{"compound": "bare TaN(100) in the cubic structure following chlorine adsorption, 5.2 × 10¹⁴ cm⁻² Cl added", "system": "reaction Cl(g) → Cl(surface), 0.77 nm² slab cell", "method": "rev-vdW-DF2//r2SCAN+rVV10", "remark": "not checked against measurements; r2SCAN+rVV10's magnetism here may be an artefact; the starting surface has a lower form", "average reaction energy from zero to this coverage [eV]": -4.10}